Within optB86b-vdW on r2SCAN geometries, interstitial Re in MoSi2 in I4/mmm (remark: not checked against measurements; may not be converged with the cell's size; it pushes an atom of Mo off its site) is found to have a Re defect formation energy (reference: elemental bulk Re) of 7.19 eV.
An osmium substitutional on scandium (Os_Sc) in AlSc in Pm-3m, cubic was studied in PBEsol on r2SCAN geometries (remark: not checked against measurements), where its Os impurity formation energy, referenced to bulk Os and bulk Sc equals 1.25 eV.
Within PBEsol on r2SCAN geometries, substitutional potassium (K_Cu) in Cu in Fm-3m, cubic (remark: not checked against measurements) is found to have a K defect formation energy (reference: elemental bulk K) of 4.19 eV.
Within optB86b-vdW on r2SCAN geometries, a gallium substitutional on tantalum (Ga_Ta) in NTa2 in P-31m, trigonal (rich limits from the elemental reference phases or the onset of spontaneous vacancy formation, neglecting secondary compound phases) (remark: not checked against measurements) is found to have a Ga impurity formation energy in the Ta-rich limit, referenced to bulk Ga of 2.46 eV and a Ga impurity formation energy in the N-rich limit, referenced to bulk Ga of 0.91 eV.
A beryllium substitutional on zirconium (Be_Zr) in NZr in Fm-3m, cubic (rich limits from the elemental reference phases or the onset of spontaneous vacancy formation, neglecting secondary compound phases) was studied in DFT-r2SCAN (remark: not checked against measurements), where its Be impurity formation energy in the Zr-rich limit, referenced to bulk Be equals 2.55 eV and its Be impurity formation energy in the N-rich limit, referenced to bulk Be equals 0.33 eV.
Within RPBE on r2SCAN geometries, a scandium substitutional on hafnium (Sc_Hf) in HfN in Fm-3m, cubic (rich limits from the elemental reference phases or the onset of spontaneous vacancy formation, neglecting secondary compound phases) (remark: not checked against measurements) is found to have a Sc impurity formation energy in the Hf-rich limit, referenced to bulk Sc of -1.30 eV and a Sc impurity formation energy in the N-rich limit, referenced to bulk Sc of -2.07 eV.
A titanium substitutional on silicon (Ti_Si) in RuSi in Pm-3m, cubic was studied in DFT-r2SCAN (remark: not checked against measurements), where its Ti impurity formation energy, referenced to bulk Ti and bulk Si equals -1.10 eV.
Within PBEsol on r2SCAN geometries, an added Sn atom in a-Mo2C (optimized from starting points in the largest free-volume pockets, avg. over sites) (remark: not checked against measurements; a learned potential made the glass) is found to have a formation energy in the Sn-rich limit (bulk Sn reference) of 1.98 eV.